SiMe3(OEt) adsorbed on bare TiN(100) (coverage 0.86 per nm², intact) was studied in rev-vdW-DF2, where its minimum O-Ti distance between adsorbate O and surface Ti equals 2.45 Å.
one Ru atom filling a single Ti vacancy 1.0 Å beneath the Si-terminated (111) facet of TiSi2 (C54) (axes a < b < c) was studied in BEEF-vdW on rescaled rev-vdW-DF2 geometries (remark: the same calculation in rev-vdW-DF2 missed its lab check on pure metals; the clean surface is partly reconstructed), where its substitution energy of Ru for Ti relative to bulk Ru and bulk Ti equals -0.16 eV and its energy change on moving the impurity to this site from an equivalent site 4.7 Å below the surface equals -0.75 eV.
Within r2SCAN, the point defect Li(In) in zinc blende InP (charge -2) is found to have a Li off-site displacement Δr of 0.00 Å.
Ni on Si's site in 4H-SiC (P63mc) (on the hexagonal site of Si, net spin 2 μB at charge 0 and 3 μB at charge -1) was studied in HSE06 (remark: such values missed their lab check), where its E(q = 0, R_eq of q = -1) − E(q = 0, R_eq of q = 0) equals 0.26 eV, its Huang–Rhys factor on the q = 0 potential energy surface, starting from the q = -1 structure equals 3.8, its effective phonon energy ħΩ in charge state 0, along the 0/-1 configuration coordinate equals 57 meV, its E(q = -1, R_eq of q = 0) − E(q = -1, R_eq of q = -1) equals 0.28 eV, its Huang–Rhys factor on the q = -1 potential energy surface, starting from the q = 0 structure equals 3.9 and its effective phonon energy ħΩ in charge state -1, along the 0/-1 configuration coordinate equals 61 meV.
Within HISS, an O vacancy near the interface of amorphous Al2O3 on amorphous SiO2 (1.7 Å into the amorphous SiO2 from interface 1, at a site bonded to 2 Si) (remark: one site in one model; not converged with the cell's size; the same calculation in HSE06 missed its lab check) is found to have an effective U for charge state +1 of -0.61 eV.
Within B2GP-PLYP-D3(BJ)//ωB97X-D3(BJ), the gas-phase dissociative electron attachment e⁻ + GaCl3(CO) → GaCl2(CO) + Cl⁻ (remark: not checked against measurements) is found to have a minimum energy thermochemically required for the reaction at 0 K of 0.75 eV.
Within harmonic transition-state theory on r2SCAN+rVV10//rev-vdW-DF2, the reaction Ir(Cp)* → Ir(cyclo[CCHCHCHCH])* + H* on Ir(211) (remark: the same calculation in rev-vdW-DF2 missed its lab check on barriers) is found to have a log₁₀ of the forward rate constant k_f (s⁻¹) at 200 °C of 7.8, a log₁₀ of the forward rate constant k_f (s⁻¹) at 300 °C of 8.7, a log₁₀ of the forward rate constant k_f (s⁻¹) at 400 °C of 9.4 and a log10(k_rev/s⁻¹) at 300 °C, per site at unit coverages of 5.0.
a neutral As atom interacting with a neutral Ru atom in vacuum (lowest electronic state found, relative to the separate atoms) was studied in scalar-relativistic CCSD(T) (remark: not checked against measurements), where its pair interaction energy at an interatomic distance of 1 Å equals 163.1 eV, its pair interaction energy at an interatomic distance of 1.1 Å equals 102.1 eV, its pair interaction energy at an interatomic distance of 1.2 Å equals 62.74 eV, its pair interaction energy at an interatomic distance of 1.3 Å equals 37.96 eV, its pair interaction energy at an interatomic distance of 1.4 Å equals 22.30 eV and its pair interaction energy at an interatomic distance of 1.5 Å equals 12.37 eV.
A C atom (bonded to 3 H and Si; one of 3 alike) of gaseous (diethylamino)trimethylsilane (SiMe3(NEt2)) (isolated molecule) was studied in HSE06 ΔSCF on r2SCAN+rVV10 geometries, where its C 1s binding energy (referenced to the vacuum level, calibrated to one measured line) equals 289.57 eV and its C 1s chemical shift referenced to the carbon atom bonded to 4 H in the free CH4 molecule equals -1.27 eV.
a neutral Sb atom interacting with a neutral Ta atom in vacuum (lowest electronic state found, head-on collision, by centre-of-mass energy) was studied in scalar-relativistic ωB97M-V (remark: not checked against measurements), where its r_min at 300 eV equals 0.989 Å, its r_min at 1000 eV equals 0.741 Å and its r_min at 3000 eV equals 0.546 Å.
oxygen vacancy in amorphous gallium–zinc oxide (Ga:Zn atomic ratio 5:1) (174-atom sample no. 6) was studied in HSE06 + transition-state theory with r2SCAN prefactors (remark: a learned potential made the glass; not checked against measurements), where its lg(D / cm² s⁻¹) at 100 °C, Fermi level at E_C, with trapping at charge 0 equals -35.4, its lg(D / cm² s⁻¹) at 200 °C, Fermi level at E_C, with trapping at charge 0 equals -27.7, its lg(D / cm² s⁻¹) at 300 °C, Fermi level at E_C, with trapping at charge 0 equals -22.7 and its lg(D / cm² s⁻¹) at 400 °C, Fermi level at E_C, with trapping at charge 0 equals -19.2.
Intact adsorbed CF2 on amorphous InGaZnO4 with 6.9 OH per nm² (coverage 0.86 per nm²) was studied in r2SCAN on r2SCAN+rVV10 geometries (remark: one small patch, and a learned potential made the glass; the surface is metastable, as it has a lower form; a bond of the surface opens), where its ΔE_vac (adsorbate-covered minus adsorbate-free surface) equals 0.45 eV.
An In atom (bonded to 5 O; 2.67 Å from the defect) at interstitial H (charge +1; as a hydroxyl; nearest metals Zn at 2.2 Å, In at 2.6 Å, In at 2.7 Å, In at 2.8 Å and In at 2.9 Å) in amorphous In-Ga-Zn oxide (In:Ga:Zn = 10:1:1) was studied in HSE06 on r2SCAN geometries (remark: such values missed their lab check, which had only other elements; a learned potential made the glass), where its ¹¹⁵In NQCC (C_Q) equals -146 MHz.
Within rev-vdW-DF2, HCO on the Si-terminated IrSi(011) surface (axes b < a < c) is found to have a q_Bader(ads) of -0.62 e, a change in work function due to adsorption of one adsorbate per 1.57 nm² of -0.09 eV and a highest harmonic vibrational frequency of the adsorbate of 2962 cm-1.
A V(B)-H(i) pair in c-AsB (charge -2) was studied in r2SCAN (remark: such values missed their lab check), where its initial-state shift in As 3d core-electron binding energy (ΔCEBE) from its perfect-crystal value, for a single atom 1.9 Å from the defect center equals -0.87 eV and its initial-state contribution to the As 3d XPS binding-energy shift from the pristine crystal, averaged over 3 atoms 2.2 Å from the defect centre equals -2.11 eV.
the gas-phase reaction TiCl3(NEtMe) → TiHCl3 + MeN=CHMe was studied in r2SCAN-D4//PBE0-D3(BJ) (remark: not checked against measurements; the saddle lies below the separated products), where its one-step activation enthalpy at 298 K equals 203.7 kJ/mol.
the dissociation of adsorbed RhCl(PF3)2 to adsorbed RhCl(PF3) and PF3 on the Rh(111) surface with NH preadsorbed at a coverage of 3.8 nm⁻² (1.57 nm² cell) was studied in harmonic transition-state theory on optB88-vdW//rev-vdW-DF2 (remark: the same calculation in rev-vdW-DF2 missed its lab check on clean surfaces' barriers; may be too fast, as any rise to the separated fragments isn't counted), where its log10 of the reactive sticking probability at 300 °C, assuming no blocking by the layer equals 0.0.
One CO2 molecule in amorphous phase of Si4O5N2 (at one cell's bottleneck, in a ring of 7 Si, 3 N and 4 O atoms, centred 2.2 Å from the nearest atom of the undisturbed glass, closest contact O to O 2.42 Å, at the transition state) was studied in r2SCAN+rVV10 (remark: a learned potential made the glass; for the intact gas, which may also react with the glass), where its q_Bader(molecule) equals -0.07 e, its longest intramolecular bond length equals 1.173 Å, its max. glass-atom displacement equals 0.62 Å and its glass strain energy equals 1.12 eV.
Within rev-vdW-DF2, the reaction MoF5* + SiCl3* → MoF4* + SiCl3F* on Si-terminated hexagonal MoSi2(10-11) (remark: this method puts whole depositions too far uphill; the surface itself rearranges) is found to have a reaction energy at infinite separation of the adsorbed species of -0.34 eV.
Within transition-state theory on PBE0-D3(BJ), the gas-phase reaction InCl2(NEt2) → InCl2(NHEt) + C2H4 (remark: not checked against measurements) is found to have a log10 k∞ (s⁻¹) at 200 °C of -14.7, a log10 k∞ (s⁻¹) at 300 °C of -9.8 and a log10 k∞ (s⁻¹) at 400 °C of -6.3.
The recoil ejection of SiF from the surface of initially clean asymmetric-dimer Si(100)-p(2×2) with F added to a coverage of 1.7 × 10¹⁴ atoms/cm² (kick along the outward normal to the group SiF as a whole, which has 3 Si-Si bonds to the surface and whose Si lies 1.51 Å below the highest atom, 1.18 nm² cell at 0 K) was studied in RPBE on r2SCAN geometries (remark: the same calculation in r2SCAN missed its lab check on differences between elements' cohesive energies), where its energy cost of removing a neutral SiF group with both fragment and surface held rigid equals 5.18 eV.
Within PBEsol + Boltzmann transport with a constant mean free path, Hf2In5 (P4/mbm, tetragonal) (r2SCAN structure) (remark: the same calculation in r2SCAN missed its lab check; so anisotropic that a polycrystal's value can lie far from the mean) is found to have a Hall carrier concentration n_H at 295 K (from the magnitude of the mean R_H) of 0.836 ×10²² cm⁻³ and a μ_H(295 K) per nm of mean free path of 3.47 cm²/(V s).
Within r2SCAN-D4/SMD//B3LYP-D4 with no outer waters, the aqueous conversion of [Zn(C2H3O3)(H2O)4]⁺ (octahedral, singlet, ligand bound by 1 alcohol OH and 1 carboxyl O, protonated at coordinated alcohol O) to [Zn(C2H3O3)(H2O)5]⁺ (octahedral, singlet, ligand bound by 1 carboxyl O, protonated at alcohol O) (balanced by liquid water; ligand, in any protonation state: glycolate) (remark: not checked against measurements) is found to have a change in standard Gibbs free energy at 25 °C of 0.0 kJ/mol.
The point defect P(Si) in FeSi-type RuSi (P213, cubic) (in the growth that favours it most, with chemical potentials relative to the elements of -0.76 eV for P and -0.77 eV for Si) was studied in r2SCAN with HSE06 band edges + a hydrogenic model with r2SCAN's band mass (remark: an unsure finite-size correction; not checked against measurements), where its formation energy in the 0 charge state with the Fermi level at the valence band maximum equals 0.79 eV.